Simulation summary

Task: estimate the RPBE result for the PtNb₃Ta₄ (110) surface (P4/mmm, #123) (slab: large).
Answer: adsorption energy of OH by RPBE -1.65 eV

Task: estimate the RPBE result for Pb₃TlPd₂ (Fmm2, #42).
Answer: adsorption energy of OH by RPBE 0.39 eV and adsorption energy of OH less that of OOH by RPBE -3.24 eV

Task: estimate the RPBE result for the (001) surface of Ruddlesden-Popper Sr3Fe2O6 (I4/mmm) (slab: large).
Answer: adsorption energy of OH by RPBE 0.61 eV

Q: What does RPBE give for the (010) surface of In2Zr3Te6 (C2/m) (remark: relaxed again to a volume 9% larger than its try's)?
A: The adsorption energy of OH by RPBE is -1.15 eV.

Q: What does RPBE give for Ga₅Ir₆Mg (Cmmm, #65)?
A: The adsorption energy of OH by RPBE is -0.06 eV, the adsorption energy of OOH by RPBE is 3.29 eV and the adsorption energy of OH less that of OOH by RPBE is -3.347 eV.

Task: estimate the RPBE result for PbCu₂Y₂ (Cmmm, #65) (remark: −1.69 eV and −1.88 eV on other faces).
Answer: adsorption energy of OH by RPBE -1.60 eV

Q: What does RPBE give for the NbTiB₂ (001) surface (Amm2, #38) (slab: large)?
A: The adsorption energy of OH by RPBE is -1.643 eV.

Q: What does RPBE give for the Zn₄GdCa (011) surface (Imm2, #44)?
A: The adsorption energy of OH by RPBE is -1.44 eV, the adsorption energy of Cl by RPBE is -2.23 eV and the adsorption energy of Cl less that of OH by RPBE is -0.781 eV.

Task: estimate the RPBE result for PbPd₄Sb₃ (P6̄m2, #187) (slab: large).
Answer: adsorption energy of OH by RPBE 0.39 eV, adsorption energy of OOH by RPBE 3.78 eV and adsorption energy of OH less that of OOH by RPBE -3.39 eV